Simulation summary

Q: What does r²SCAN give for tetragonal potassium tetrafluoroaurate(III) (space group P4/mcc, #124)?
A: The magnetic moment per atom is 0.00 μB per atom.

Task: estimate the PBE result for CaMo2B6 (space group R-3m).
Answer: bulk modulus B0 214 GPa

Q: What does HSE06 give for orthorhombic K2Cu2Te5 (space group Cmcm, #63)?
A: The calculated energy gap is 0.37 eV.

Task: estimate the r²SCAN+rVV10 result for tetragonal GdBi2O4I (space group P4/mmm, #123).
Answer: density 8.62 g cm⁻³, decomposition energy ΔEd (compound minus competing phases) -78 meV/atom and cohesive energy of the solid 4.89 eV/atom

Q: What does r²SCAN give for tetragonal HfSiS (space group P4/nmm, #129) (spin-restricted)?
A: The bulk modulus B0 is 140 GPa.

Q: What does HSE06 give for tetragonal Cs2CuO2 (space group I4/mmm, #139)?
A: The maximum local magnetic moment is 0.47 μ_B, the magnetization is 0.00 T and the ferromagnetic stabilization energy relative to the lowest competing magnetic order is -1 meV per magnetic atom.

Task: estimate the LAK result for orthorhombic CsKP3 (space group Fmmm, #69).
Answer: density 2.68 g cm⁻³

Task: estimate the r²SCAN result for Li2PtBi (space group F-43m).
Answer: density 10.05 g cm⁻³, decomposition energy ΔEd (compound minus competing phases) 1 meV/atom and electronic DOS g(EF) 0.30 per eV per atom